Simulation summary

tantalum carbide (Fm-3m), Rh_i diffusion; PBEsol on r2SCAN geometries (remark: not checked against measurements); barrier to long-range 3D migration: 1.68 eV; dissolution energy of Rh at the rate-limiting saddle point (reference: bulk rhodium): 10.04 eV
gas-phase reaction SiH2I2 + HN(CH3)2 → SiHI2N(CH3)2 + H2; transition-state theory with Eckart tunneling on r2SCAN-D4//ωB97X-D3(BJ) (remark: the same calculation in ωB97M-V missed its lab check on rates); common logarithm of the high-pressure limiting rate coefficient in cm³ molecule⁻¹ s⁻¹ at 100 °C: -28.3; common logarithm of the high-pressure limiting rate coefficient in cm³ molecule⁻¹ s⁻¹ at 200 °C: -25.6; common logarithm of the high-pressure limiting rate coefficient in cm³ molecule⁻¹ s⁻¹ at 300 °C: -23.8; common logarithm of the high-pressure limiting rate coefficient in cm³ molecule⁻¹ s⁻¹ at 400 °C: -22.4